Calculated properties

[LAK on r²SCAN geometries] amorphous InGaZnO4, Ga atom (bonded to 4 O; 2.36 Å from the defect) at an O vacancy (charge +2; the missing O was bonded to 1 In, 1 Ga and 1 Zn; nearest metals In at 2.1 Å, Zn at 2.2 Å, Ga at 2.4 Å, Zn at 2.9 Å and Zn at 3.0 Å) (remark: such values missed their lab check; a learned potential made the glass): NQCC C_Q for Ga-71 = 21.5 MHz
[r2SCAN] a-InGaZnO (In:Ga:Zn = 1:3:2), Ga atom (bonded to 4 O; 3.73 Å from the defect) at interstitial H (charge -1; as H on metal; nearest metals Zn at 1.7 Å, Zn at 2.1 Å, Ga at 2.5 Å, In at 3.2 Å and Zn at 3.4 Å) (remark: such values missed their lab check; a learned potential made the glass; usually not the lowest form at this charge): NQCC C_Q for Ga-71 = 20.0 MHz, quadrupolar asymmetry = 0.86